DFT results

reaction Rh(Cp)* → Rh(cyclo[CCHCHCHCH])* + H* on Si-terminated MnP-type RhSi(011) (axes b < a < c) precovered with 15.2 Si per nm², lateral cell area: 1.58 nm² / r2SCAN+rVV10//rev-vdW-DF2 (remark: the same calculation in rev-vdW-DF2 missed its lab check on clean surfaces' barriers; the surface itself rearranges) / activation barrier from the adsorbed reactant 1.31 eV
α-quartz SiO2 [P3221], vacancy of Si next to interstitial H, net spin 1 μB at charge 0 and 0 μB at charge -1, in a metastable form at charge 0 and -1 / r2SCAN meta-GGA (remark: from an extrapolated curve; such barriers missed their lab check, and real ones can be far lower) / classical capture barrier from the configuration-coordinate curves (hole capture at charge -1) 0.26 eV
cleavage of the Si–N bond by aqueous OH⁻ in the SiF$_3$-NHCH$_3$ cluster model of SiCN, 1 M etchant, 3 more waters treated explicitly, associative channel / ωB97M-V/SMD//B3LYP-D4 (remark: this method missed its lab check; ωB97M-V's Si-N barriers are far below those from measured etch rates) / Gibbs energy barrier at 25 °C (largest rise from the reactants or any minimum reached first) 40.5 kJ/mol / log10 of the Eyring rate per bond in s⁻¹ (25 °C, 1 mol/L of etchant) 5.7
wurtzite GaN, Mn$_{\mathrm{Ga}}$–Si$_{\mathrm{Ga}}$ center, energetically preferred configuration in each charge state / r2SCAN meta-GGA (remark: the pair may not be bound; not checked against measurements) / relaxation volume (charge +2, Fermi level at the valence band top) -4.2 Å³ / relaxation volume (charge +2, Fermi level at the conduction band bottom) 7.3 Å³ / slope of the formation energy with tensile biaxial strain in the (001) plane (charge +2, Fermi level at the valence band top) -21 meV/% / slope of the formation energy with tensile strain under uniaxial stress along [100] (charge +2, Fermi level at the valence band top, minimum over orientations) -49 meV/% / slope of the formation energy with tensile strain under uniaxial stress along [100] (charge +2, Fermi level at the valence band top, maximum over orientations) 22 meV/%